DFT results

[PBEsol] gallium aluminum arsenide Ga2AlAs3 in C2, silicon dopant on an arsenic site (site 2 of 3), substituted fraction x = 1/24: theoretical widest gap in the density of states around EF = 0.832 eV, theoretical E_gap (HOMO-LUMO) = 0.000 eV